Calculated properties

4H-SiC [No. 186], Cl replacing C neighboring a vacant C site (Cl_C–Va_C), h-site C next to h-site C, N↑ − N↓ equivalent to 1 μB with defect charge +2 and 0 μB with defect charge +1, not the ground-state form but a metastable one at charge +2
functional: r2SCAN + one-dimensional multiphonon theory with HSE06 coupling
remark: other routes probably dominate; such values missed their lab check badly, and real capture can be far faster
electron capture cross-section σn at 300 K via direct multiphonon emission, defect charge q = +2 before capture: 3.8e-19 cm²